CaBaSbBr in R-3m, #166, neutral bromine vacancy defect (v_Br), 32-atom cell, μi = μi(pure element) by DFT (PBEsol) => E_f 3.88 eV